First-principles data

With LDA on r2SCAN+rVV10 geometries, we obtain for (001)-oriented polar orthorhombic HfO2 (space group Pca2_1) between short-circuited (110)-oriented molybdenum electrodes (8 cation planes thick, bcc Mo strained to fit the film, abrupt single-domain model, polarization counted from cubic fluorite, with 1/2 O added for each outermost cation at its top interface, polarized away from the top interface) (remark: not checked against measurements) a change in electron barrier height at the top interface relative to the stoichiometric interface of -0.17 eV.
Calculations on a shorted capacitor of polar (Pca21) Hf0.5Zr0.5O2 (001) between W(110) electrodes (8 cation planes thick, ordered alloy, bcc W strained to fit the film, abrupt single-domain model, polarization counted from cubic fluorite, with Ti in place of all the outermost cations at its top interface, polarized toward the top interface) with r2SCAN+rVV10 (remark: not checked against measurements) yield a change in electron barrier height at the top interface relative to the stoichiometric interface of 0.13 eV.
With LDA on r2SCAN+rVV10 geometries, we obtain for a shorted capacitor of polar (Pca21) HfO2 (001) between Ti-ended TiN(111) electrodes (8 cation planes thick, rock-salt TiN strained to fit the film, abrupt single-domain model, polarization counted from cubic fluorite, with 1 O removed for each outermost cation at its top interface, polarized toward the top interface) (remark: not checked against measurements; electrons in the film probably pin an interface's barrier) a change in electron barrier height at the top interface relative to the stoichiometric interface of -0.73 eV.
With TASK on r2SCAN+rVV10 geometries, we obtain for a metal-ferroelectric-metal stack of (111)-oriented Pca2_1 Hf0.5Zr0.5O2 and Ir(111) electrodes at zero bias (6 cation planes thick, ordered alloy, fcc Ir strained to fit the film, abrupt single-domain model, polarization counted from cubic fluorite, with 1/2 H added for each outermost cation at its top interface, polarized toward the top interface) (remark: not checked against measurements) a change in electron barrier height at the top interface relative to the stoichiometric interface of -0.27 eV.
Calculations on a metal-ferroelectric-metal stack of (111)-oriented Pca2_1 Hf0.5Zr0.5O2 and Pt(111) electrodes at zero bias (6 cation planes thick, ordered alloy, fcc Pt strained to fit the film, abrupt single-domain model, polarization counted from cubic fluorite, with Y in place of all the outermost cations and 1/2 O removed for each outermost cation at its top interface, polarized away from the top interface) with r2SCAN+rVV10 (remark: not checked against measurements; an electrode reconstructed in the reference capacitor) yield a change in electron barrier height at the top interface relative to the stoichiometric interface of 0.98 eV.
Calculations on a shorted capacitor of polar (Pca21) Hf0.5Zr0.5O2 (001) between Mo(110) electrodes (8 cation planes thick, ordered alloy, bcc Mo strained to fit the film, abrupt single-domain model, polarization counted from cubic fluorite, with Hf in place of all the outermost cations at its top interface, polarized toward the top interface) with LDA on r2SCAN+rVV10 geometries (remark: not checked against measurements) yield a change in electron barrier height at the top interface relative to the stoichiometric interface of 0.04 eV.
Calculations on a shorted capacitor of polar (Pca21) Hf0.5Zr0.5O2 (001) between RuAl(110) electrodes (8 cation planes thick, ordered alloy, CsCl-type RuAl strained to fit the film, abrupt single-domain model, polarization counted from cubic fluorite, with 1/2 H added for each outermost cation at its top interface, polarized toward the top interface) with LDA on r2SCAN+rVV10 geometries (remark: not checked against measurements) yield a change in electron barrier height at the top interface relative to the stoichiometric interface of 0.23 eV.
Calculations on a short-circuited Mo(110)/wurtzite Al0.67Sc0.33N(0001)/Mo(110) capacitor (8 cation planes thick, ordered alloy with zigzag chains of the rarer cation, bcc Mo strained to fit the film, abrupt single-domain model, with 1/3 N added for each outermost cation at its top interface, polarized toward the top interface) with TASK on r2SCAN+rVV10 geometries (remark: not checked against measurements) yield a change in electron barrier height at the top interface relative to the stoichiometric interface of 0.16 eV.
Calculations on wurtzite Al0.67Sc0.33N(0001) sandwiched between short-circuited Ru(0001) electrodes (8 cation planes thick, ordered alloy with zigzag chains of the rarer cation, hcp Ru strained to fit the film, abrupt single-domain model, with 1/3 N added for each outermost cation at its top interface, polarized toward the top interface) with TASK on r2SCAN+rVV10 geometries (remark: not checked against measurements) yield a change in electron barrier height at the top interface relative to the stoichiometric interface of 0.17 eV.
Calculations on a shorted capacitor of polar (Pca21) ZrO2 (001) between W(110) electrodes (8 cation planes thick, bcc W strained to fit the film, abrupt single-domain model, polarization counted from cubic fluorite, with 1/2 O added for each outermost cation at its top interface, polarized away from the top interface) with PBEsol on r2SCAN+rVV10 geometries (remark: not checked against measurements) yield a change in electron barrier height at the top interface relative to the stoichiometric interface of -0.07 eV.
With PBEsol on r2SCAN+rVV10 geometries, we obtain for a shorted thin-film capacitor of wurtzite-structured Al0.67Sc0.33N(0001) with Ti-terminated TiN(111) as top and bottom electrodes (8 cation planes thick, ordered alloy with zigzag chains of the rarer cation, rock-salt TiN strained to fit the film, abrupt single-domain model, with Hf in place of all the outermost cations at its top interface, polarized away from the top interface) (remark: not checked against measurements; the electrode is strained by up to 5.6%) a change in electron barrier height at the top interface relative to the stoichiometric interface of 0.00 eV.
Calculations on (001)-oriented polar orthorhombic Hf0.5Zr0.5O2 (space group Pca2_1) between short-circuited nitrogen-terminated TiN(111) electrodes (8 cation planes thick, ordered alloy, rock-salt TiN strained to fit the film, abrupt single-domain model, polarization counted from cubic fluorite, with 1/2 O added and 1/2 H added for each outermost cation at its top interface, polarized toward the top interface) with r2SCAN+rVV10 (remark: not checked against measurements; an electrode reconstructed; an electrode reconstructed in the reference capacitor) yield a change in electron barrier height at the top interface relative to the stoichiometric interface of -1.89 eV.
Calculations on (001)-oriented polar orthorhombic Hf0.5Zr0.5O2 (space group Pca2_1) between short-circuited oxygen-terminated RuO2(100) electrodes (8 cation planes thick, ordered alloy, rutile RuO2 strained to fit the film, abrupt single-domain model, polarization counted from cubic fluorite, with 1/2 O removed and 1/2 F added for each outermost cation at its top interface, polarized toward the top interface) with PBEsol on r2SCAN+rVV10 geometries (remark: not checked against measurements; an electrode reconstructed; sensitive to spin in the reference capacitor; the reference film became distorted at an interface) yield a change in electron barrier height at the top interface relative to the stoichiometric interface of 0.08 eV.
Calculations on (001)-oriented polar orthorhombic ZrO2 (space group Pca2_1) between short-circuited titanium-terminated TiN(111) electrodes (8 cation planes thick, rock-salt TiN strained to fit the film, abrupt single-domain model, polarization counted from cubic fluorite, with 1/2 O added and 1/2 H added for each outermost cation at its top interface, polarized away from the top interface) with LDA on r2SCAN+rVV10 geometries (remark: not checked against measurements; a band edge is near the Fermi level in r2SCAN+rVV10, so carriers may spill into the film; electrons in the film probably pin an interface's barrier; a band edge is near the Fermi level in r2SCAN+rVV10, so carriers may spill into the film in the reference capacitor; electrons in the film probably pin an interface's barrier in the reference capacitor) yield a change in electron barrier height at the top interface relative to the stoichiometric interface of 0.01 eV.
Calculations on a tetragonal PbTiO3(001) thin film (space group P4mm) with platinum (001) top and bottom electrodes shorted together (N = 17 cation planes, PbO-terminated, fcc Pt with the film's in-plane lattice constant, sharp-interface single-domain model, Ba on all terminal cation sites of the top interface, P oriented from the top interface toward the bottom) with PBEsol on r2SCAN+rVV10 geometries (remark: not checked against measurements) yield a change in electron barrier height at the top interface relative to the stoichiometric interface of 0.18 eV.
With RPBE on r2SCAN+rVV10 geometries, we obtain for (111)-oriented polar orthorhombic Hf0.5Zr0.5O2 (space group Pca2_1) between short-circuited (0001)-oriented ruthenium electrodes (6 cation planes thick, ordered alloy, hcp Ru strained to fit the film, abrupt single-domain model, polarization counted from cubic fluorite, with Zr in place of all the outermost cations at its top interface, polarized toward the top interface) (remark: not checked against measurements) a change in electron barrier height at the top interface relative to the stoichiometric interface of 0.08 eV.
With RPBE on r2SCAN+rVV10 geometries, we obtain for (001)-oriented polar orthorhombic ZrO2 (space group Pca2_1) between short-circuited (110)-oriented molybdenum electrodes (8 cation planes thick, bcc Mo strained to fit the film, abrupt single-domain model, polarization counted from cubic fluorite, with 1/2 F added for each outermost cation at its top interface, polarized away from the top interface) (remark: not checked against measurements) a change in electron barrier height at the top interface relative to the stoichiometric interface of 0.03 eV.